Calculated properties

Crystal & Space group & System & Method & ∫(ρ↑ − ρ↓) dV over the atom's Voronoi cell [electrons] \\
\hline
monoclinic HfO$_2$ & - & Si–N defect pair (Si$_{\mathrm{Hf}}$–N$_{\mathrm{i}}$), charge +2, spin 1/2, about C1 symmetry, nucleus: Hf with 7 O at 1.99 to 2.26 Å, 3.2 Å from the atom with the most spin & PBEsol on HSE06 geometries & 0.003 \\
4H-SiC & P6$_3$mc & complex formed by P replacing Si and vanadium replacing Si, 4H polytype, charge 0, spin 1, on the quasi-cubic site of Si and the quasi-cubic site of Si, about C1 symmetry, nucleus: P with 4 C at 1.76 to 1.83 Å, part of the defect, 3.11 Å from the atom with the most spin & PBEsol on HSE06 geometries & 0.020 \\